crystal, space group, theory, remark, mixing enthalpy with respect to F4̄3m ZnS and F4̄3m MgS [meV/atom]
tetragonal MgZnS₂, P4̄m2, hybrid DFT (HSE06), doubtful: it includes the strain energy of another functional's geometry, 9.597
cubic Mg₃ZnS₄, P4̄3m, PET-MAD-S 1.6 (machine-learned potential), -, 8.656